Simulation summary

| crystal | case | method | remark | result |
|---|---|---|---|---|
| α-cristobalite SiO2(101) with 4.9 Q³ silanols/nm² | intact adsorbed Al2Cl6, adsorbed at a surface density of 0.61 × 10¹⁴ per cm² | r2SCAN on r2SCAN+rVV10 geometries | partly dissociated, with a bond stretched by over 18%; at best metastable, as a reacted form is lower | shift of the vacuum level by the adsorbate (relative to the adsorbate-free surface) 0.61 eV |
| substitutional Sr_Zr defect at the (010) 180° domain wall of Pca2_1 ZrO2 | defect at (0, 0, 0) of the nonpolar prototype cell, charge state -2, one per 54 Å² of a Pbca-type wall that reverses the tetragonal pattern and keeps polar-layer registry | HSE06 on r2SCAN+rVV10 geometries | not checked against measurements; uncorrected for its images' field, which can attract the wall | binding energy to the wall (positive if they attract) 0.117 eV; size of its energy difference between the two domains 0.001 eV |